Calculated properties

* orthorhombic CsCuInSe$_2$ (space group No. 67): MACE-MPA-0 (machine-learned potential) (remark: doubtful: it relaxed to a cell whose proportions differ from the given one's by over 8%) formation energy -0.44 eV/atom